{"formula": "intermetallic AgZn2In2", "sg": "C2/c", "xc": "r²SCAN", "lightness (L*)": 92, "CIELAB red-green coordinate a*": -1, "CIELAB b*": 0.00, "chroma C*": 1}
{"formula": "Ti3MoGa2C2", "sg": "P3m1", "xc": "r²SCAN", "lightness (L*)": 76, "CIELAB red-green coordinate a*": -1, "CIELAB b*": 0.00, "chroma C*": 1}